CuAu-ordered Ga0.5Al0.5As, gallium-site phosphorus, an ordered alloy / r²SCAN / distance from the P atom to its nearest neighbour, As (charge 0) 2.35 Å / displacement of the P atom from the lattice site (charge 0) 1.36 Å / distance from the P atom to its nearest neighbour, As (charge -1) 2.38 Å / displacement of the P atom from the lattice site (charge -1) 1.16 Å
GeAsSe [Pnna], interstitial P / HSE06 / distance from the P atom to its nearest neighbour, As (charge +1) 2.33 Å / distance from the P atom to its nearest neighbour, Se (charge 0) 2.24 Å / distance from the P atom to its nearest neighbour, Se (charge -1) 2.22 Å